DFT results

compound  symmetry  method  result
orthorhombic AgBa4NaAs2Te2  No. 59  r²SCAN+rVV10  volume 34.2 Å³/atom
cubic RhSr  No. 221  r2SCAN meta-GGA  theoretical band gap Eg 0.00 eV
orthorhombic Mn4CrSi2  No. 72  r2SCAN meta-GGA  net spin moment 0.26 Bohr magnetons per atom
monoclinic Ti8O15  No. 12  r2SCAN meta-GGA  weighted surface energy γ̄ (Wulff shape) 0.78 J/m²; relative area of the most exposed facet family in the Wulff construction 44 %; flatness of the Wulff polyhedron 1.11; elongation ratio of the Wulff shape 1.39; ECS sphericity 0.85; formation energy ΔEf for a 5 nm crystallite -3.208 eV/atom
orthorhombic Zn2Ca3Ge3  No. 63  r2SCAN meta-GGA  net spin moment 0.00 Bohr magnetons per atom
Lu2HfSnS6  C2/m  HSE06 hybrid DFT  theoretical band gap Eg 1.95 eV
orthorhombic NbTi4ZrNaSi10As2  No. 25  r2SCAN meta-GGA  crystal density 4.46 g cm⁻³; decomposition energy (negative if stable) 31 meV per atom; cohesion energy 5.04 eV/atom; N(EF) 0.26 per eV per atom
Mn15FeV4N20  P-4  r2SCAN meta-GGA  volume 11.2 Å³/atom